Computed values

At the transition-state theory on optB88-vdW//r²SCAN+rVV10 level, the reaction Ru(CO)3(tmm·H)* + H2 → RuH(CO)3* + tmm·H2 on methylated amorphous SiO2 (a model of SiOCH), with 2.8 Si-CH3 and 1.4 OH per nm², carrying the product of O-H* + Ru(tmm)(CO)3 → O-Ru(CO)3(tmm·H)* (10 Pa gas pressure, 1.45 nm² cell) (remark: not checked against measurements; one patch of a glass that a learned potential made; the precursor's own reaction is doubtful; the slab may have a lower form) shows a log10(net TOF / s⁻¹) at 150 °C, without competing reactions of -10.8, a log10(net TOF / s⁻¹) at 250 °C, without competing reactions of -8.2, a log10(net TOF / s⁻¹) at 350 °C, without competing reactions of -6.4 and a log10(net TOF / s⁻¹) at 450 °C, without competing reactions of -5.1. According to transition-state theory on ωB97M-V//r²SCAN+rVV10, the reaction O-H* + HfCp(NMe2)3 → O-Hf(C5H5)(NMe2)2* + HNMe2 (HfCp(NMe2)3 = (cyclopentadienyl)tris(dimethylamido)hafnium) at a full inhibitor layer of isopropanol (bound by iPrOH + OH* → C3H7O* + H2O; 5.0 per nm²), less one molecule per cell, on amorphous HfO2 with 6.7 OH/nm² (10 Pa gas pressure, 1.19 nm² cell) (remark: not checked against measurements; from a constrained structure, not a true saddle; one patch of a glass that a learned potential made; the final products' energy is unknown; with estimated vibrations) has a log10(net TOF / s⁻¹) at 150 °C, without competing reactions of -48.6, a log10(net TOF / s⁻¹) at 250 °C, without competing reactions of -40.7 and a log10(net TOF / s⁻¹) at 350 °C, without competing reactions of -35.3. At the transition-state theory on r²SCAN+rVV10 level, the reaction Ru(tmm)(CO)3 → C7H5O3Ru* + H* (by C-H scission; Ru(tmm)(CO)3 = tricarbonyl(trimethylenemethane)ruthenium) at a full inhibitor layer of pivalic acid (bound by tBuCOOH → C5H9O2* + ½ H2; 3.8 per nm²) on pristine Ru(0001) (10 Pa gas pressure, 1.57 nm² cell) (remark: not checked against measurements; assumes that the H is carried off; from a constrained structure, not a true saddle; the inhibitors move aside, over an unknown barrier; the top may be a constrained point on the way into the layer; with estimated vibrations) shows a log10(net TOF / s⁻¹) at 150 °C, without competing reactions of -15.0, a log10(net TOF / s⁻¹) at 250 °C, without competing reactions of -12.5 and a log10(net TOF / s⁻¹) at 350 °C, without competing reactions of -10.7. At the transition-state theory on optB88-vdW//r²SCAN+rVV10 level, the reaction Hf(NEtMe)4 → C12H31HfN4* + H* (by C-H scission; Hf(NEtMe)4 = tetrakis(ethylmethylamido)hafnium) at a full inhibitor layer of butylphosphonic acid (bound by BuPO3H2 → PC4H10O3* + ½ H2; 5.4 per nm²), less one molecule per cell, on bare W(110) (1.48 nm² cell, gas at 10 Pa) (remark: not checked against measurements; a higher saddle may lie on the way; an unconfirmed saddle; assumes that the H is carried off; the reference layer relaxed to a lower form; with estimated vibrations) shows a log10(net TOF / s⁻¹) at 150 °C, without competing reactions of -27.1, a log10(net TOF / s⁻¹) at 250 °C, without competing reactions of -23.3 and a log10(net TOF / s⁻¹) at 350 °C, without competing reactions of -20.7. According to transition-state theory on optB88-vdW//r²SCAN+rVV10, the reaction WF6 → WF5* + F* at a full inhibitor layer of butanethiol (bound by BuSH → C4H9S* + ½ H2; 5.6 per nm²) on bare TiN(100) surface (10 Pa gas pressure, 1.78 nm² cell) (remark: not checked against measurements; an unconfirmed saddle; its electronic state is in doubt; other bonds change too; the inhibitors move aside, over an unknown barrier; the product can fall back, so it assumes a further step that takes 1 s; the reference layer relaxed to a lower form; with estimated vibrations) has a log10(net TOF / s⁻¹) at 250 °C, without competing reactions of -15.3, a log10(net TOF / s⁻¹) at 400 °C, without competing reactions of -13.0 and a log10(net TOF / s⁻¹) at 550 °C, without competing reactions of -12.9. At the transition-state theory on rev-vdW-DF2//r²SCAN+rVV10 level, the reaction AlMe2(OiPr) → AlMe(OiPr)* + Me* (AlMe2(OiPr) = isopropoxodimethylaluminium) at a full inhibitor layer of acetylacetone (enol) (bound by Hacac → C5H7O2* + ½ H2; 2.7 per nm²) on pristine Cu(111) (10 Pa gas pressure, 1.48 nm² cell) (remark: not checked against measurements; from a constrained structure, not a true saddle; the inhibitors move aside, over an unknown barrier; the product can fall back, so it assumes a further step that takes 1 s; the top may be a constrained point on the way into the layer; with estimated vibrations) shows a log10(net TOF / s⁻¹) at 150 °C, without competing reactions of -3.3, a log10(net TOF / s⁻¹) at 250 °C, without competing reactions of -4.4 and a log10(net TOF / s⁻¹) at 350 °C, without competing reactions of -6.0. According to transition-state theory on HSE06-D3(BJ)//r²SCAN+rVV10, the reaction MoCl4* + H2 → MoHCl3* + HCl on β-Si3N4(0001) with 6.0 OH and 6.0 NH per nm², carrying the product of O-H* + MoCl5 → O-MoCl4* + HCl (10 Pa gas pressure, 1.50 nm² cell) (remark: not checked against measurements; the precursor's own reaction is doubtful; the slab has a lower form) has a log10(net TOF / s⁻¹) at 150 °C, without competing reactions of -9.1, a log10(net TOF / s⁻¹) at 250 °C, without competing reactions of -7.0, a log10(net TOF / s⁻¹) at 350 °C, without competing reactions of -5.6 and a log10(net TOF / s⁻¹) at 450 °C, without competing reactions of -4.5. At the transition-state theory on r²SCAN+rVV10 level, the reaction Mo(NtBu)2(NMe2)2 → Mo(NtBu)2(NMe2)* + NMe2* (Mo(NtBu)2(NMe2)2 = bis(tert-butylimido)bis(dimethylamido)molybdenum) at a full inhibitor layer of butanethiol (bound by BuSH → C4H9S* + ½ H2; 5.9 per nm²) on pristine Mo(110) (10 Pa gas pressure, 1.54 nm² cell) (remark: not checked against measurements; a surface atom is drawn up, over an unknown barrier; from a constrained structure, not a true saddle; its electronic state is in doubt; the final products' energy is unknown; the top may be a constrained point on the way into the layer; with estimated vibrations) shows a log10(net TOF / s⁻¹) at 150 °C, without competing reactions of -91.0, a log10(net TOF / s⁻¹) at 250 °C, without competing reactions of -74.9 and a log10(net TOF / s⁻¹) at 350 °C, without competing reactions of -63.8. According to transition-state theory on r²SCAN+rVV10, the reaction [C2H3O2]* + Mo(CO)6 → [C2H3O2]Mo(CO)5* + CO at a full inhibitor layer of acetic acid (bound by AcOH + OH* → C2H3O2* + H2O; 5.4 per nm²) on amorphous Al2O3 with 7.2 OH/nm² (10 Pa gas pressure, 1.11 nm² cell) (remark: not checked against measurements; one patch of a glass that a learned potential made; the reference layer relaxed to a lower form; the slab has a lower form; with estimated vibrations) has a log10(net TOF / s⁻¹) at 150 °C, without competing reactions of -8.9, a log10(net TOF / s⁻¹) at 250 °C, without competing reactions of -7.1 and a log10(net TOF / s⁻¹) at 350 °C, without competing reactions of -5.8.